Computed values

We ran RPBE//r²SCAN+rVV10 on initially bare Cu(110), after adsorbing 1.4 I per nm² (0.72 nm² cell) (remark: r2SCAN+rVV10 missed its lab check on level shifts) and found that its work function Φ is 4.24 eV and its Φ(modified) − Φ(unmodified) is -0.06 eV.
We ran r²SCAN+rVV10 on single W atom on free-standing ML 1T-TiS2 with a top-bottom S vacancy pair at the shortest possible separation (as adsorbed, periodic sheet model with 46 atoms) and found that its work function of the face carrying the atom is 5.27 eV.
We ran rev-vdW-DF2 on an adlayer of atomic F on Si-terminated CoSi2(111) (1.12 nm² cell) and found that its work function for an areal density of 0.9 adsorbates per nm² is 5.37 eV and its average Bader charge per adsorbate at a coverage of 0.9 nm⁻² is -0.86 e.
When surface-bound CO on the (110) facet of tungsten (slab area 1.14 × 10⁻¹⁴ cm² per cell) is calculated with rev-vdW-DF2 (remark: a forced packing, past saturation; lies above a mixture of thinner and denser layers in rev-vdW-DF2), the work function for an areal density of 15.8 adsorbates per nm² is 6.92 eV and the average Bader charge per adsorbate at a coverage of 15.8 nm⁻² is -0.37 e.
We ran PBEsol on rescaled r²SCAN geometries on a freestanding (110) thin film (t = 0.22 nm) of molybdenum (Im-3m) (1-atomic-layer slab) (remark: this method missed its lab check on elements' work functions; the relaxation wasn't fully converged) and found that its work function Φ is 5.19 eV.
We ran rev-vdW-DF2 on Si adatom overlayer on Ru(10-15) (slab area 1.35 × 10⁻¹⁴ cm² per cell) (remark: the surface itself rearranges; at best metastable in rev-vdW-DF2) and found that its work function for an areal density of 17.7 adsorbates per nm² is 4.59 eV and its average Bader charge per adsorbate at a coverage of 17.7 nm⁻² is 0.27 e.
We ran rev-vdW-DF2 on CO* on Si-terminated PtSi(011) (axis setting b < a < c) (slab area 1.58 × 10⁻¹⁴ cm² per cell) and found that its work function for an areal density of 0.6 adsorbates per nm² is 4.97 eV, its average Bader charge per adsorbate at a coverage of 0.6 nm⁻² is -0.48 e, its work function for an areal density of 2.5 adsorbates per nm² is 4.82 eV, its average Bader charge per adsorbate at a coverage of 2.5 nm⁻² is -0.50 e, its work function for an areal density of 5.1 adsorbates per nm² is 4.72 eV and its average Bader charge per adsorbate at a coverage of 5.1 nm⁻² is -0.53 e.
When Cl adsorbed on clean Al(111), coverage 4.8 nm⁻² (periodic surface cell, 0.83 nm² in area) is calculated with r²SCAN+rVV10 (remark: a rebuilt layer, which a real surface needn't reach; this method missed its lab check on level shifts), the work function Φ is 5.19 eV and the Φ(modified) − Φ(unmodified) is 1.00 eV.